{"formula": "SiGe (F-43m) with N on 6.25% of the Ge sites (1.5×10²¹ cm⁻³)", "case": "ordered alloy, periodic array of neutral dopants, at the undoped r2SCAN lattice, site symmetry 3m, no spin-orbit coupling", "xc": "TASK on r2SCAN geometries", "remark": "not checked against measurements; another form is close in energy, and other methods may prefer it", "energy shift of the top of the valence band on doping, with the cores of the host atoms lined up [eV]": -0.113, "Bloch character retained by the valence band edge [%]": 78, "N contribution to the valence band maximum [%]": 2.9, "VBM exchange splitting ΔE_ex (minority − majority) [eV]": -0.043}
{"formula": "F-43m SiGe containing 3.7×10²⁰ cm⁻³ of Al_Ge defects (1.56% of Ge sites)", "case": "ordered-alloy model without spin-orbit coupling, periodic arrangement of neutral dopant atoms, undoped bulk r2SCAN cell dimensions", "xc": "DFT (r2SCAN)", "remark": "not checked against measurements", "energy shift of the top of the valence band on doping, with the cores of the host atoms lined up [eV]": 0.059, "Bloch character retained by the valence band edge [%]": 96, "Al contribution to the valence band maximum [%]": 1.4, "dopant-induced CB edge shift (host-core reference) [eV]": 0.025, "CBM spectral weight [%]": 99, "Al character of the CBM [%]": 0.3}